First-principles data

Q: What does TPSS give for CuPt5 (Cmmm)?
A: The density of states within about 0.2 eV of the Fermi energy is 1.019 states/eV per atom.

Q: What does HSE06 give for CaAu5Si2 (Immm) (+1% uniaxial strain along [010])?
A: The density of states within about 0.2 eV of the Fermi energy is 0.260 states/eV per atom.

Task: estimate the MACE-MPA-0 (machine-learned potential) result for Co2HfP2 (I4/mmm).
Answer: V/N 12.5 A^3/atom

Task: estimate the PET-OMAD-S (machine-learned potential) result for Al4SSe5 (C2/m) (remark: without LO-TO splitting).
Answer: highest Γ-point phonon frequency 404 cm^-1

Q: What does Stillinger-Weber (force field) give for Cd6S5Se (P31m)?
A: The bulk elastic modulus is 60 GPa.

Q: What does LDA give for Ag3Cu3Ti2 (Pmm2) (biaxially strained by +2.4% in the (001) plane, cell otherwise fixed)?
A: The density of states within about 0.2 eV of the Fermi energy is 0.758 states/eV per atom.

Task: estimate the MS-PBEl result for Fe5Ge2 (C2/m) (spin-polarized, FM).
Answer: magnetization M 1.79 μ_B/atom

Task: estimate the PBEsol result for CoFeMn2C4 (I-4) (at the lattice parameters of Mn2FeCoN4).
Answer: average nearest-neighbor distance ⟨d_NN⟩ 1.810 Å and average C-site bond length (4 nearest neighbors) 1.817 Å

Q: What does HSE06 give for AlZr2O (P63/mmc) (at the lattice parameters of Ti2AlO)?
A: The density of states within about 0.2 eV of the Fermi energy is 0.339 states/eV per atom, the G_H is 144.6 GPa, the Young's modulus (Voigt–Reuss–Hill average) is 380.6 GPa, the elastic constant C11 is 476.2 GPa, the elastic constant C12 is 228.4 GPa and the elastic constant C13 is 301.9 GPa.

Q: What does GLLB-SC give for TiCa2O4 (I4/mmm)?
A: The directionally averaged hole effective mass (harmonic mean) is 1.641 m_e.

Q: What does PET-OMat-S (machine-learned potential) give for ZnPb2STe2 (I4/mmm) (at 4.5 GPa)?
A: The V/N is 28.2 A^3/atom.

Q: What does PBEsol give for Ir2Nb3Zr3 (Pmm2)?
A: The E_form is -0.43 eV atom⁻¹.